DFT results

SiF2(CH3)2 on Ru(0001)
functional: rev-vdW-DF2
d_C–Si of the adsorbed species: 1.85 Å
largest Si-F bond length inside the adsorbate: 1.64 Å

polar orthorhombic (Pca21) Hf0.5Zr0.5O2 with Ca on 9.38% of the cation sites and compensating vacancies on 4.69% of the O sites, stress-free, one quasi-random Zr15Hf14Ca3O61 cell, lowest unconstrained path found for polarization reversal in 32 formula units
functional: GGA-PBEsol
remark: not checked against measurements; a more distorted form of the stress-free polar phase is lower
ΔEsw (switching barrier): 0.5 meV per formula unit

L21 LaAg2In, r2SCAN-relaxed structure
functional: GGA-PBEsol
remark: the lattice has imaginary phonons at 295 K in one or more functionals
resistivity–mean free path product, constant-λ approximation: 18.4 ×10⁻¹⁶ Ω m²

borosilicate glass (Si30B8O72 model, Si:B = 15:4), reaction B-O + HF → B-F + H-O of one molecule with one B-O bond, site-averaged over 3 representative bonds
functional: r²SCAN+rVV10
remark: this method missed its lab check on reaction energies; the glass is a bond-switching model; at some sites the attacked bond doesn't fully break
reaction energy relative to the gas-phase molecule and the pristine glass (negative = exothermic): -0.34 eV

interstitially incorporated Mg in amorphous MgSiO3, mean of per-cell minimum-energy sites
functional: r²SCAN
remark: not checked against measurements; a learned potential made the glass; a charge between them is left out, as it didn't stay on the guest
ε(+2/0) − Ev: 3.21 eV

second intermediate in the aqueous cleavage of the Si-O bond of Si(OSiH3)(OH)F-OSiH3 (a cluster model of SiO2) by acid hydrolysis with H3O⁺, 3 further explicit waters, etchant at 1 mol/L, associative path; at this point: adduct
functional: B3LYP-D4/C-PCM
distance between the central Si and the leaving O: 1.951 Å

SiClI3(a) → SiI3(a) + Cl(a) on NiSi(111)-Ni/Si
functional: RPBE//rev-vdW-DF2
remark: the path may rise further; a lower path, on which other bonds change too, may exist; only an estimate, as no saddle converged; the reactant is unbound in this method, so this means little
forward activation barrier from the adsorbed reactant: 0.62 eV

a-InGaZnO4 (low density, 4.75 g/cc), O atom (neighbours Zn at 1.93 Å (which has 3 O), In at 2.09 Å (4 O), In at 2.09 Å (5 O); 2.86 Å from the defect) at an O vacancy holding one H (charge +1; as H on metal; the missing O was bonded to 2 In, 1 Ga and 1 Zn; nearest metals Zn at 2.1 Å, Ga at 2.2 Å, In at 2.6 Å, In at 2.7 Å and Ga at 3.3 Å)
functional: r²SCAN
remark: such values missed their lab check; a learned potential made the glass
C_Q(¹⁷O): 5.92 MHz
asymmetry ηQ of the quadrupole coupling tensor: 0.38

Ga-Zn-O in the amorphous phase (Ga:Zn at. ratio 1:1), Zn atom (bonded to 4 O; 3.87 Å from the defect) at interstitial H (charge -1; as a hydroxyl; nearest metals Ga at 2.4 Å, Zn at 2.4 Å, Zn at 2.7 Å, Zn at 3.1 Å and Zn at 3.2 Å)
functional: r²SCAN
remark: not checked against measurements; a learned potential made the glass; metals trap two of the electrons, and in HSE06 such forms are almost never as stable as charge +1; includes a lasting rearrangement of the glass; without the cell's charged background, about 0.2 eV higher per unit of positive charge; with the core hole its sign may differ
initial-state Zn 1s core-level binding energy shift relative to the Zn average in the defect-free film: -0.55 eV
initial-state Zn 1s core-level shift (CLS) from the same atom's binding energy in the pristine structure: -0.01 eV

B1-phase Al0.83Sc0.17N with Ga occupying 33.3% of cation sites, no applied stress, one SQS realization with cell contents Al24Ga16Sc8N48
functional: r²SCAN+rVV10
effective CN of N: 5.9
average bond length lav of N: 2.084 Å

gas-phase dissociative ionization e⁻ + AsH2(SMe) → AsH(SMe) + H⁺ + 2 e⁻
functional: r²SCAN-D4//ωB97X-D3(BJ)
remark: not checked against measurements
thermochemical threshold at 0 K: 16.33 eV

formation of Co(CH3C(O)CHC(CH2)O)(acac)* and OH* from Co(acac)2* and O* on Co(0001), acac: acetylacetonate
functional: rev-vdW-DF2
remark: this method puts whole depositions too far uphill
reaction energy for separately adsorbed reactants and products: -0.06 eV

C2H6* → C2H5* + H* on Pt(111)
functional: r²SCAN+rVV10//rev-vdW-DF2
remark: the same calculation in rev-vdW-DF2 missed its lab check
forward activation barrier from the adsorbed reactant: 0.50 eV
ETS − E(gas-phase reactant): 0.12 eV

gas-phase ion-pair formation e⁻ + SnMe3(OH) → SnMe2(OH)⁺ + CH3⁻ + e⁻
functional: ωB97M-V//ωB97X-D3(BJ)
remark: not checked against measurements
thermochemical threshold at 0 K: 9.50 eV

a free-standing (101) film of 8 cation layers cut from polar orthorhombic (Pca21) HfO2, polar axis c, at +1.5% biaxial strain, bare
functional: r²SCAN+rVV10
remark: not checked against measurements; includes the effect of the field from its faces' net charge; it may have no barrier to the lower form; only metastable
surface excess stress per side of the slab, parallel to the 5.09 Å cell axis (negative if compressive): -3.99 N/m
excess in-plane normal force per unit width per face perpendicular to the 5.09 Å cell edge (positive in tension): 0.13 N/m
absolute in-plane excess shear stress per surface parallel to the 5.09 Å cell edge: 0.27 N/m

conversion of surface-bound MoO2Br2 and AlH3 into surface-bound AlH3Br and MoO2Br on Mo(110)
functional: harmonic transition-state theory on rev-vdW-DF2
remark: this method missed its lab check on barriers; the path may rise further; only an estimate, as no saddle converged
log10 of the site-normalized forward rate constant in s⁻¹ at unit coverages, 200 °C: 3.6
log10 of the site-normalized forward rate constant in s⁻¹ at unit coverages, 300 °C: 5.1
log10 of the site-normalized forward rate constant in s⁻¹ at unit coverages, 400 °C: 6.1

a-TiO2 with an OH site density of 4.1 sites/nm², bis(ethylcyclopentadienyl)ruthenium adsorbed on a full inhibitor layer of aniline (bound by aniline + OH* → C6H6N* + H2O; 2.7 per nm²), supercell area of 1.46 nm²
functional: transition-state theory on HSE06-D3(BJ)//r²SCAN+rVV10
remark: not checked against measurements; one patch of a glass that a learned potential made; with estimated vibrations
molecular desorption activation energy from the local Arrhenius slope at 250 °C: 1.12 eV
log10 k_des (k_des in s⁻¹) for desorption of the intact molecule at 150 °C: 4.9
log10 k_des (k_des in s⁻¹) for desorption of the intact molecule at 250 °C: 7.5
log10 k_des (k_des in s⁻¹) for desorption of the intact molecule at 350 °C: 9.2

In-Ga-O in the amorphous phase (In:Ga at. ratio 1:2), Ga atom (neighbours O at 1.85, 1.86 and 1.86 Å; H at 1.53 Å; nearest metal Ga at 2.94 Å; 1.53 Å from the defect) at interstitial H (charge -1; as H on metal; nearest metals Ga at 1.5 Å, Ga at 2.1 Å, In at 2.8 Å, Ga at 2.8 Å and In at 2.9 Å)
functional: LAK ΔSCF on r²SCAN geometries
remark: not checked against measurements; a learned potential made the glass; usually not the lowest form at this charge; without the cell's charged background, about 0.2 eV higher per unit of positive charge
Ga 2p BE shift vs. mean Ga BE of the defect-free film: -0.45 eV

In-Ga-O in the amorphous phase (In:Ga at. ratio 2:1), H atom (of a hydroxyl; nearest O at 0.978 and 1.81 Å; its O has Ga at 1.91 Å (which has 5 O), Ga at 2.08 Å (5 O), In at 2.52 Å (6 O)) at interstitial H (charge +1; as a hydroxyl; nearest metals Ga at 2.4 Å, In at 2.4 Å, Ga at 2.6 Å, Ga at 2.6 Å and In at 2.8 Å)
functional: LAK on r²SCAN geometries
remark: such values missed their lab check, which had only other elements; a learned potential made the glass; includes a lasting rearrangement of the glass
²H quadrupole coupling constant C_Q: 0.247 MHz
asymmetry ηQ of the quadrupole coupling tensor: 0.11

TiN (Fm-3m), point defect Al_{N}, chemical potentials bounded by the elemental phases or spontaneous vacancy formation, competing compounds not considered
functional: RPBE on r²SCAN geometries
remark: not checked against measurements
solution energy of Al under Ti-rich conditions, relative to bulk Al: 5.86 eV
solution energy of Al under N-rich conditions, relative to bulk Al: 7.63 eV

a regular Si-O bond near the interface of monoclinic HfO2(001) on amorphous SiO2, 0.6 Å into the amorphous SiO2 from interface 1, total charge 0, reaction: Si-O + H2 → Si-H + H-O
functional: HSE
remark: one path at one site in one model; the bonds that change differ from those named; may include a change elsewhere in the stack; not checked against measurements
ΔEIS vs. neutral site + H2(g): 0.02 eV
energy of the final state with respect to the neutral site plus free H2: 1.05 eV

beta-Si3N4, point defect N_{Si}, μ_tot(q = 0) = 1 μB, μ_tot(q = -1) = 0 μB, q = 0 in a metastable atomic configuration
functional: HSE
remark: such values missed their lab check
emission FWHM at 0 K for electron capture in charge state 0: 0.67 eV
emission linewidth at 0 K for hole capture by the -1 charge state: 0.59 eV

tetragonal (P42/nmc) HfO2 supercell with 12.5 Y atoms per 100 cation sites and 3.12 compensating vacancies per 100 O sites, with the dopants filling consecutive cation planes stacked along [001] of the polar phase, no applied stress or strain, modeled with a Hf28Y4O62 cell
functional: LDA
remark: not checked against measurements; the tetragonal cell is distorted, and is tetragonal only on average
orientationally averaged ε∞: 5.04

wurtzite ZnO (P63mc), point defect Sn_{Zn}, charge +1, spin 1/2, about C3v symmetry, nucleus: O with 4 Zn at 1.97 to 2.02 Å, 3.17 Å from the atom with the most spin
functional: DD-PBE0 on HSE06 geometries
remark: probably depends on the cell's size
Fermi contact hyperfine coupling a_iso of ¹⁷O: -30.9 MHz
anisotropic ¹⁷O hyperfine coupling constant b (A∥ = a + 2b): -1.53 MHz
¹⁷O CQ: 0.28 MHz
net spin within the atom's Voronoi cell: 0.016 electrons